DFT results

compound, functional, result
Ta substituting for one Co atom 1.9 Å beneath the (0001) surface of ferromagnetic Co, rev-vdW-DF2, height of Ta above the clean surface's top atoms -1.89 Å; displacement of Ta from the lattice site 0.05 Å; distance from Ta to the nearest Co 2.50 Å; Bader charge of Ta 1.09 e; change in the slab's magnetic moment -5.3 μB; largest displacement of a host atom 0.15 Å
single tantalum solute atom on a substitutional site 4.4 Å below the (10-11) surface of ruthenium, rev-vdW-DF2, height of Ta above the clean surface's top atoms -4.35 Å; displacement of Ta from the lattice site 0.03 Å; distance from Ta to the nearest Ru 2.67 Å; Bader charge of Ta 1.24 e; largest displacement of a host atom 0.06 Å